Calculated properties

According to DFT-r2SCAN, an O atom (bonded to 1 In and 2 Ga; 3.88 Å from the defect) at interstitial H (charge -1; as a hydroxyl; nearest metals Ga at 2.3 Å, Ga at 2.4 Å, In at 2.6 Å, In at 2.8 Å and Ga at 3.0 Å) in amorphous In-Ga-O with In:Ga = 2:1 (remark: such values missed their lab check; a learned potential made the glass; it may ionize in a larger cell; metals trap two of the electrons, and in HSE06 such forms are almost never as stable as charge +1; includes a lasting rearrangement of the glass) has a ¹⁷O quadrupolar coupling constant C_Q of 4.67 MHz and a η_Q of 0.84.
At the HSE06 on r2SCAN geometries level, an O atom (bonded to 2 Ga and 1 Zn; 3.09 Å from the defect) at an O vacancy (charge +2; the missing O was bonded to 1 In and 2 Zn; nearest metals Zn at 2.0 Å, In at 2.0 Å, Zn at 2.1 Å, Ga at 3.5 Å and In at 3.7 Å) in amorphous In-Ga-Zn-O (In:Ga:Zn = 1:2:1) (remark: such values missed their lab check; a learned potential made the glass; includes a lasting rearrangement of the glass) shows a ¹⁷O quadrupolar coupling constant C_Q of 6.40 MHz.
According to r2SCAN with semicore states, an O atom (bonded to 1 Ga and 2 Zn at 1.83 to 2.01 Å) in amorphous Ga-Zn oxide (Ga:Zn = 1:5) (defect-free, quenched sample 5) (remark: such values missed their lab check; a learned potential made the glass) has a ¹⁷O quadrupolar coupling constant C_Q of 2.85 MHz.
At the r2SCAN with semicore states level, an O atom (bonded to 1 Ga and 2 Zn at 1.83 to 1.85 Å) in amorphous Ga-Zn oxide (Ga:Zn = 1:2) (defect-free, quenched sample 7) (remark: such values missed their lab check; a learned potential made the glass) shows a ¹⁷O quadrupolar coupling constant C_Q of 5.46 MHz.